Computed values

* Cs4TeS (space group P4/mmm, no. 123): r2SCAN+rVV10 shifted to the HSE06 gap computed blueshift of the absorption onset from the bandgap 0.56 eV, E_onset (direct absorption, α = 10/μm) 3.48 eV, α at 589 nm (direct transitions only) 0.00 per μm, ideal PCE at 0.5 μm absorber thickness (direct transitions only) 2.9 %
* Na2CeAg2S4 (space group C2/m, no. 12): r2SCAN shifted to the HSE06 gap computed blueshift of the absorption onset from the bandgap 0.36 eV, E_onset (direct absorption, α = 10/μm) 2.42 eV, α at 589 nm (direct transitions only) 1.0 per μm, ideal PCE at 0.5 μm absorber thickness (direct transitions only) 17.6 %
* ZrSnSe3 (space group C2/m, no. 12): r2SCAN+rVV10 shifted to the HSE06 gap computed blueshift of the absorption onset from the bandgap 0.08 eV, E_onset (direct absorption, α = 10/μm) 2.00 eV, α at 589 nm (direct transitions only) 18 per μm, ideal PCE at 0.5 μm absorber thickness (direct transitions only) 29.8 %
* NaCu(CO3)2 (space group R-3, no. 148): r2SCAN shifted to the HSE06 gap computed blueshift of the absorption onset from the bandgap 0.06 eV, E_onset (direct absorption, α = 10/μm) 2.16 eV, α at 589 nm (direct transitions only) 0.00 per μm, ideal PCE at 0.5 μm absorber thickness (direct transitions only) 18.8 %